Formula  Symmetry  System  Method  Result
Ba4SbTe2Br (100) surface  I4/mmm  10.3 Å thin film  HSE06  mean nearest-neighbour distance 3.403 Å; separation of the film's two opposite outermost atomic planes 7.101 Å; shortest nearest-neighbor distance 3.318 Å
Ni7B3  P63mc  -  r2SCAN  a-axis lattice constant 6.924 Å; c-axis length 4.309 Å